{"compound": "Ca1 O6 Sn1 W1", "space_group": "P312", "method": "DFT (LDA)", "elastic constant C33 [GPa]": 101.1, "elastic constant C44 [GPa]": 47.96, "Poisson's ratio (Hill average)": 0.303, "longitudinal speed of sound in a polycrystal [km/s]": 5.270, "transverse speed of sound in a polycrystal [km/s]": 2.801, "elastic Debye temperature [K]": 397.2}
{"compound": "Y4AgGa", "space_group": "P4/mmm", "method": "DFT (PBEsol)", "elastic constant C33 [GPa]": 77.70, "elastic constant C44 [GPa]": 41.51, "Drude plasma energy (mean over directions) [eV]": 2.852, "Drude plasma energy (in the basal plane) [eV]": 3.259, "Drude plasma energy (along c) [eV]": 1.779, "resistivity times mean free path, ρλ (mean over directions) [10⁻¹⁶ Ω m²]": 15.18}
{"compound": "Mg4IrCu", "space_group": "I422", "method": "hybrid DFT (HSE06)", "elastic constant C33 [GPa]": 136.8, "elastic constant C44 [GPa]": 43.56, "Poisson's ratio (Hill average)": 0.244, "longitudinal speed of sound in a polycrystal [km/s]": 4.822, "transverse speed of sound in a polycrystal [km/s]": 2.805, "elastic Debye temperature [K]": 352.3}
{"compound": "Ag2 Mg2 P4 Sr3", "space_group": "P3̄m1", "method": "DFT (PBEsol)", "elastic constant C33 [GPa]": 89.04, "elastic constant C44 [GPa]": 40.24, "Poisson's ratio (Hill average)": 0.226, "longitudinal speed of sound in a polycrystal [km/s]": 5.176, "transverse speed of sound in a polycrystal [km/s]": 3.081, "elastic Debye temperature [K]": 358.8}